First-principles data

C2 Zr3 in P$\bar{3}$m1, no. 164, (11$\bar{2}$0) biaxial strain, ε = -1.5% by DFT (PBEsol) → lowest optical phonon frequency at Γ (imaginary shown as negative) 127.4 1/cm
Rb4AuI3 in Cmmm by r2SCAN meta-GGA (remark: doubtful) → direction-averaged hole mass m$_h$ (harmonic mean) 3.769 mₑ
Ag2 Pb1 Te4 Zn1 in I$\bar{4}$2m, no. 121 by DFT (PBEsol) → formation energy per atom -0.1 eV per atom
Rb2TeBr4 in I4/mmm by DFT (PBEsol) (remark: doubtful) → direction-averaged hole mass m$_h$ (harmonic mean) 4.001 mₑ
SrCaTe2 in R-3m by PET-OMAD-S (machine-learned potential) → bulk modulus K 37 GPa
Li3NbS4 in P-43m by DFT (PBEsol) → formation energy per atom -1.1 eV per atom
Ca1 Cu1 Ir1 La1 in Amm2, no. 38 by DFT (PBEsol) → transverse acoustic velocity v$_T$ in polycrystalline form 1.912 km s⁻¹, elastic Debye temperature θ$_D$ 224.9 K
Nb5W in C2/m by PET-MAD-S 1.6 (machine-learned potential) → volume 18 Å³/atom
δ1-MoN, applied [1$\bar{1}$00]–[11$\bar{2}$0] shear of +0.75% by DFT (PBEsol) (remark: without LO-TO splitting) → top zone-centre optical mode 514 1/cm
MgHfCuZn in Imm2 by BEEF-vdW → volume 17 Å³/atom
Cl6 Cs1 In1 Na2 in R3, no. 146 by DFT (PBEsol) → formation energy per atom -1.6 eV per atom
Cd1 Cu2 S1 Se2 Si1 Te1 in Cm, no. 8 by optB86b-vdW (remark: doubtful: it includes the strain energy of another functional's geometry) → energy of mixing ΔE$_{mix}$ (reference states: Cu$_2$CdSiSTe$_3$ and Cu$_2$CdSiSSe$_3$, both in space group Cm) 4.747 meV atom⁻¹